Simulation summary

[r2SCAN ΔSCF on r2SCAN+rVV10 geometries] hydroxyl-covered anatase TiO2(001) with a terminal OH density of 4.7 × 10¹⁴ cm⁻², surface Ti atom (bonded to 6 O; 1.5 Å below the adsorbate-free surface's top heavy atom; Ti-O 1.83 to 2.18 Å) beside intact adsorbed ZrCl4, areal coverage of 0.78 per square nanometer (remark: its lab check passed, but had no case like this; the real surface's full reconstruction is left out; its calibration, in a metal, may not carry over; less sure, as electrons probably drifted into a level that the hole pulls down; less sure for a transition metal in a compound): Ti 2p3/2 binding energy (referenced to the vacuum level of the adsorbate-free surface, calibrated to one measured line) = 463.50 eV